At the r2SCAN+rVV10 level, AgAl3As2Te2 (C2) shows a density of 4.70 g/cm³, an energy above competing phases of 81 meV/atom and a cohesive energy of 3.61 eV/atom.
At the r2SCAN level, Zn(SCN)2 (C2/m) shows a reflectance at 58.4 nm by TDDFT of 6.75 %, a reflectance at 30.4 nm by TDDFT of 0.31 %, a depth of absorption at 58.4 nm by TDDFT of 13.6 nm and a depth of absorption at 30.4 nm by TDDFT of 40.6 nm.
At the r2SCAN level, KLaTa2O7 (Amm2) shows a volume of 15.2 Å³/atom.
According to r2SCAN+rVV10, Mg4ZnSe5 (I-4) has a density of 3.66 g/cm³, an energy above competing phases of 27 meV/atom and a cohesive energy of 3.56 eV/atom.